Calculations on orthorhombic Ag<sub>2</sub>AlF<sub>5</sub> (Immm, No. 71) with DFT (PBEsol) yield a wavenumber of the lowest-lying optical phonon at the Brillouin zone centre (negative if imaginary) of 75.10 cm-1, an orientationally averaged electronic relative permittivity ε<sub>r</sub>,∞ of 2.926 and a long-wavelength index of refraction (isotropic average) of 1.710.
With DFT (PBEsol), we obtain for hexagonal In<sub>2</sub>N (P6<sub>3</sub>mc, No. 186) (on the lattice of Sc2N) a wavenumber of the lowest-lying optical phonon at the Brillouin zone centre (negative if imaginary) of 33.63 cm-1.
Calculations on orthorhombic HgZn<sub>2</sub>S<sub>3</sub> (Imm2, No. 44) with DFT (r2SCAN) yield a wavenumber of the lowest-lying optical phonon at the Brillouin zone centre (negative if imaginary) of 39.30 cm-1, a lattice thermal conductivity at 300 K, averaged over x, y and z of 3.739 W/mK and an average lattice thermal conductivity of the isotopically pure crystal at 300 K of 3.804 W/mK.
Calculations on tetragonal Rb<sub>2</sub>Cd<sub>2</sub>F<sub>4</sub>BrCl (I4mm, No. 107) with DFT (r2SCAN) yield a wavenumber of the lowest-lying optical phonon at the Brillouin zone centre (negative if imaginary) of 58.31 cm-1, an orientationally averaged electronic relative permittivity ε<sub>r</sub>,∞ of 2.441, a long-wavelength index of refraction (isotropic average) of 1.562 and a linear birefringence (e-ray index minus o-ray index) of 0.054.